{"formula": "La₂RuP (lanthanum ruthenium phosphide)", "sg": "Amm2", "xc": "DFT-r2SCAN", "La 5d partial density of states at the Fermi level per eV per La atom": 0.63, "La 4f partial density of states at the Fermi level per eV per La atom": 0.095, "Ru 4d partial density of states at the Fermi level per eV per Ru atom": 0.78, "P 3p partial density of states at the Fermi level per eV per P atom": 0.23}
{"formula": "La3AuZn2", "sg": "P4/mmm", "xc": "DFT-r2SCAN", "average volume per atom [A^3/atom]": 27}